| formula | symmetry | case | theory | remark | net magnetization [μB per atom] | measured |
|---|---|---|---|---|---|---|
| MoRu4Co3 | Cmm2 | - | r2SCAN meta-GGA | - | 0.49 | - |
| CrNiF$_{6}$ | R$\bar{3}$ | (0001)-plane biaxial strain: -2% | LDA+U | - | 0.00 | - |
| Ag$_{2}$CoAl$_{3}$ | P4/mmm | - | r2SCAN meta-GGA | - | 0.15 | - |
| PuF$_{3}$ (plutonium trifluoride) | P6$_{3}$/mmc | +0.8% [11$\bar{2}$0] uniaxial strain | r2SCAN meta-GGA | - | 1.25 | - |
| Co$_{4}$NiCu$_{3}$ | R$\bar{3}$m | +1% biaxial (10$\bar{1}$0) strain at constant perpendicular cell length | DFT (PBEsol) | - | 0.87 | - |
| NiAgF4 | C2/m | on the lattice of PdAgF4 | PBEsol+SOC | - | 0.17 | - |
| 2H-VTe2 | P63/mmc | on the lattice of TaTe2 | rVV10 | - | 0.33 | - |
| CrCo2Ge | P4/mmm | - | PBEsol+SOC | - | 1.00 | - |
| Fe$_{4}$Al$_{3}$Ge | P4/mmm | - | AM05 | - | 0.17 | - |
| NpH$_{3}$ (neptunium trihydride) | P$\bar{3}$m1 | (0001)-plane biaxial strain: +3.6% | HSE06 hybrid DFT | - | 0.00 | - |
| Mn$_{3}$NP | Cmcm | opposite spins on successive (100) layers | DFT (PBEsol) | - | 0.00 | - |
| Cd2MnPN4 | Fmm2 | - | r²SCAN-L | - | 0.00 | - |
| Fe2B | I4/mcm | at 4.5 GPa | MVS | - | 1.53 | Fe2B (I4/mcm) at ambient pressure: saturation moment per atom 1.27 μB (0 K, absolute saturation) |
| ordered VS$_{0.5}$Se$_{1.5}$ | Pmn2$_{1}$ | (001)-plane biaxial strain: +3% | rev-vdW-DF2 | - | 0.24 | - |
| CoAg7 | Fm-3m | - | r2SCAN meta-GGA | not the ground state | 0.26 | - |
| AgTlCoCl$_{4}$ | I$\bar{4}$ | 120° spiral magnetic order | HSE06 hybrid DFT | - | 0.00 | - |